DFT-PBEsol gives the band of the N-H stretch of weakly hydrogen-bonded NH2 bonded to Hf and Si (the higher in wavenumber of 2 such; one mode per cell) at the reacting site after the step N-H* + Hf(NEtMe)4 → N-Hf(NEtMe)3* + HNEtMe on α-cristobalite SiO2(101) slab bearing 4.9 NH2 per square nanometer of surface (computational cell 1.6 nm² in area) (remark: not checked against measurements; one of several forms of this termination; the product may have lower forms; rough, from few k-points) an IIR per cell (in-plane, x + y) of 76 km/mol.